Calculated properties

Q: What does r2SCAN+rVV10 give for Tl(0001) on In2O3(0001) (corundum structure)?
A: The equilibrium interface separation deq is 1.85 Å.

Task: estimate the r2SCAN+rVV10 with HSE06 band edges result for F-43m GaSb(110) on F-43m InAs(110) (remark: this method missed its lab check).
Answer: Ec(GaSb) - Ec(InAs) 0.90 eV
Experiment gives the interface of GaSb with InAs a conduction band offset of 0.92 eV (in size).

Task: estimate the HSE06 with spin–orbit coupling result for the junction between Ge and AlAs0.6875P0.3125 (substrate: ZnSe(110)) (remark: this method failed a lab check: barrier for electrons).
Answer: Ec(AlAs0.6875P0.3125) - Ec(Ge) -0.092 eV

Task: estimate the r2SCAN+rVV10 result for the Ru(0001)/TaSi2(0001) interface.
Answer: equilibrium interface separation deq 1.99 Å